First-principles data

Q: What does r2SCAN give for Y2PdZn4Ga3 intermetallic (P-4m2)?
A: The imaginary part of the dielectric constant due to interband transitions at 0.5 eV is 82, the imaginary part of the dielectric constant due to interband transitions at 0.75 eV is 39, the imaginary part of the dielectric constant due to interband transitions at 1 eV is 24, the imaginary part of the dielectric constant due to interband transitions at 1.25 eV is 23, the imaginary part of the dielectric constant due to interband transitions at 1.5 eV is 20 and the imaginary part of the dielectric constant due to interband transitions at 2 eV is 14.

Q: What does r2SCAN give for hafnium gold silicide (Hf2AuSi2) (P4/mbm)?
A: The imaginary part of the dielectric constant due to interband transitions at 0.5 eV is 33, the imaginary part of the dielectric constant due to interband transitions at 0.75 eV is 24, the imaginary part of the dielectric constant due to interband transitions at 1 eV is 21, the imaginary part of the dielectric constant due to interband transitions at 1.25 eV is 19, the imaginary part of the dielectric constant due to interband transitions at 1.5 eV is 22 and the imaginary part of the dielectric constant due to interband transitions at 2 eV is 22.

Q: What does r2SCAN give for Zr3NiPd2Zn3 intermetallic (P-62m)?
A: The imaginary part of the dielectric constant due to interband transitions at 0.5 eV is 106, the imaginary part of the dielectric constant due to interband transitions at 0.75 eV is 48, the imaginary part of the dielectric constant due to interband transitions at 1 eV is 30, the imaginary part of the dielectric constant due to interband transitions at 1.25 eV is 21, the imaginary part of the dielectric constant due to interband transitions at 1.5 eV is 25 and the imaginary part of the dielectric constant due to interband transitions at 2 eV is 25.

Q: What does r2SCAN give for SrLaAu2 intermetallic (P4/mmm)?
A: The imaginary part of the dielectric constant due to interband transitions at 0.5 eV is 34, the imaginary part of the dielectric constant due to interband transitions at 0.75 eV is 20, the imaginary part of the dielectric constant due to interband transitions at 1 eV is 14, the imaginary part of the dielectric constant due to interband transitions at 1.25 eV is 14, the imaginary part of the dielectric constant due to interband transitions at 1.5 eV is 12 and the imaginary part of the dielectric constant due to interband transitions at 2 eV is 8.1.

Task: estimate the r2SCAN result for Sc2Sn3 intermetallic (Fdd2).
Answer: imaginary part of the dielectric constant due to interband transitions at 0.5 eV 76, imaginary part of the dielectric constant due to interband transitions at 0.75 eV 64, imaginary part of the dielectric constant due to interband transitions at 1 eV 57, imaginary part of the dielectric constant due to interband transitions at 1.25 eV 45, imaginary part of the dielectric constant due to interband transitions at 1.5 eV 34 and imaginary part of the dielectric constant due to interband transitions at 2 eV 25

Task: estimate the r2SCAN result for HfNiGa intermetallic (P-62c).
Answer: imaginary part of the dielectric constant due to interband transitions at 0.5 eV 23, imaginary part of the dielectric constant due to interband transitions at 0.75 eV 21, imaginary part of the dielectric constant due to interband transitions at 1 eV 28, imaginary part of the dielectric constant due to interband transitions at 1.25 eV 23, imaginary part of the dielectric constant due to interband transitions at 1.5 eV 30 and imaginary part of the dielectric constant due to interband transitions at 2 eV 26

Task: estimate the r2SCAN result for MgRhPdZn (F-43m).
Answer: imaginary part of the dielectric constant due to interband transitions at 3 eV 11 and imaginary part of the dielectric constant due to interband transitions at 5 eV 6.0

Task: estimate the r2SCAN result for magnesium nickel phosphide (MgNi4P3) (P4/mmm).
Answer: imaginary part of the dielectric constant due to interband transitions at 0.5 eV 63, imaginary part of the dielectric constant due to interband transitions at 0.75 eV 32, imaginary part of the dielectric constant due to interband transitions at 1 eV 27, imaginary part of the dielectric constant due to interband transitions at 1.25 eV 17, imaginary part of the dielectric constant due to interband transitions at 1.5 eV 15 and imaginary part of the dielectric constant due to interband transitions at 2 eV 8.5

Task: estimate the r²SCAN+rVV10 result for Rb5GaAs2 (R-3m).
Answer: imaginary part of the dielectric constant due to interband transitions at 3 eV 2.9 and imaginary part of the dielectric constant due to interband transitions at 5 eV 2.0

Q: What does r2SCAN give for Y2ScZrAs4 (P2/m)?
A: The imaginary part of the dielectric constant due to interband transitions at 0.5 eV is 1.9, the imaginary part of the dielectric constant due to interband transitions at 0.75 eV is 3.6, the imaginary part of the dielectric constant due to interband transitions at 1 eV is 4.8, the imaginary part of the dielectric constant due to interband transitions at 1.25 eV is 6.5, the imaginary part of the dielectric constant due to interband transitions at 1.5 eV is 7.5 and the imaginary part of the dielectric constant due to interband transitions at 2 eV is 9.9.

Q: What does r2SCAN give for LaNi2BiAs (P4/nmm)?
A: The imaginary part of the dielectric constant due to interband transitions at 3 eV is 9.8 and the imaginary part of the dielectric constant due to interband transitions at 5 eV is 9.7.

Task: estimate the r2SCAN result for calcium rhodium tin antimonide (Ca2Rh4Sn3Sb) (P-4m2).
Answer: imaginary part of the dielectric constant due to interband transitions at 0.5 eV 75, imaginary part of the dielectric constant due to interband transitions at 0.75 eV 46, imaginary part of the dielectric constant due to interband transitions at 1 eV 36, imaginary part of the dielectric constant due to interband transitions at 1.25 eV 33, imaginary part of the dielectric constant due to interband transitions at 1.5 eV 25 and imaginary part of the dielectric constant due to interband transitions at 2 eV 11

Q: What does r2SCAN give for La3Cu2In intermetallic (P4/mmm)?
A: The imaginary part of the dielectric constant due to interband transitions at 3 eV is 9.3 and the imaginary part of the dielectric constant due to interband transitions at 5 eV is 7.2.

Task: estimate the r²SCAN+rVV10 result for PdTeS (P3m1).
Answer: imaginary part of the dielectric constant due to interband transitions at 0.5 eV 61, imaginary part of the dielectric constant due to interband transitions at 0.75 eV 63, imaginary part of the dielectric constant due to interband transitions at 1 eV 54, imaginary part of the dielectric constant due to interband transitions at 1.25 eV 45, imaginary part of the dielectric constant due to interband transitions at 1.5 eV 43 and imaginary part of the dielectric constant due to interband transitions at 2 eV 30

Q: What does r2SCAN give for Hf4InGeC2 (P-6m2)?
A: The imaginary part of the dielectric constant due to interband transitions at 3 eV is 12 and the imaginary part of the dielectric constant due to interband transitions at 5 eV is 9.0.

Task: estimate the r2SCAN result for V2CoNi (P4/mmm).
Answer: imaginary part of the dielectric constant due to interband transitions at 0.5 eV 55, imaginary part of the dielectric constant due to interband transitions at 0.75 eV 47, imaginary part of the dielectric constant due to interband transitions at 1 eV 49, imaginary part of the dielectric constant due to interband transitions at 1.25 eV 46, imaginary part of the dielectric constant due to interband transitions at 1.5 eV 37 and imaginary part of the dielectric constant due to interband transitions at 2 eV 31